Sn₂PbBaO₆ [P4/mmm] by SCAN (remark: doubtful: it includes the strain energy of another functional's geometry) -> formation enthalpy -2.00 eV per atom
ordered Mg₀.₄Zn₀.₆O [Imm2], -1.5% uniaxial strain along [100] by PBE -> CBM effective mass 0.24 mₑ
Na4PtPdC4 [P-3m1] by HSE06@PBE -> calculated Eg^dir 1.386 eV
ordered TiS₀.₂₅Se₁.₇₅, two-dimensional crystal, on the lattice of Sn4SSe7 by HSE06 -> calculated Eg^dir 1.195 eV
SnSi₆C₄Ge₃ [R3m] by PBE -> atomic volume 14.8 A^3/atom
AlCu₂Co [R3̄m] by r2SCAN+rVV10 -> magnetization M 0.45 μ_B/atom
Hf₂P₃I₃ [Pm], +1.6% biaxial strain in the (001) plane by PBE+D3(BJ) -> unit-cell parameter a 5.884 angstrom, unit-cell parameter b 3.855 angstrom, c lattice constant 9.006 angstrom, ρ 6.800 g/cc, average distance from each atom to its closest neighbor 2.623 angstrom, minimum distance from Hf to its nearest neighbors 2.516 angstrom
TaFeBa₂O₆ [P4/mmm], no spin by r2SCAN (remark: doubtful) -> DOS within ~0.4 eV of EF 0.397 states/eV per atom